{"compound": "C5H2BrI2N", "space_group": "#14", "method": "HSE06+D3(BJ)", "calculated band gap [eV]": 3.94}
{"compound": "Cu4In4SSe7", "space_group": "#44", "system": "-3.6% uniaxial strain along [010], other dimensions held", "method": "PET-OMAD-S (machine-learned potential)", "ΔE vs. the undeformed cell [meV per atom]": 9.935, "uniaxial stress (tension positive) [GPa]": -3.801}